First-principles data

When the La0.6Al0.4O1.09N0.27–4H-SiC interface is calculated with r2SCAN with hybrid band edges (remark: a learned potential made the glass), the ΔEv (4H-SiC relative to La0.6Al0.4O1.09N0.27) is 0.856 eV.
When Pt3Tc on amorphous SiO2 is calculated with r2SCAN with HSE06 band edges (remark: a learned potential made the glass; doubtful), the p-type Schottky barrier is 4.31 eV.